Calculated properties

## O interstitial near the SiO₂–Si(111) interface, 0.7 Å into the Si from interface 1, bonded to 2 Si at charge 0, bonded to 2 Si at charge -2
HISS results
remark: one site in one model; one charge is only metastable; its rebonding leaves an atom further out short of a bond; the same calculation in HSE06 missed its lab check
Fermi energy relative to the Si VBM at which charge states 0 and -1 are equally stable: 4.01 eV
Fermi energy relative to the Si VBM at which charge states 0 and -2 are equally stable: 2.85 eV
Fermi energy relative to the Si VBM at which charge states -1 and -2 are equally stable: 1.70 eV